{"formula": "A15 Mo3Ge", "sg": "Pm-3n, No. 223", "case": "In incorporated on the Mo sublattice (InMo), on 1 of 24 sublattice sites", "xc": "SG4", "near-Fermi-level density of states (DOS, window half-width ≈ 0.4 eV) [states/eV per atom]": 0.542}
{"formula": "MoIr7", "sg": "Fm-3m", "case": "neutral Ir vacancy (next to 10 Ir and 2 Mo), 32-atom cell", "xc": "optB88-vdW", "near-Fermi-level density of states (DOS, window half-width ≈ 0.4 eV) [states/eV per atom]": 0.856}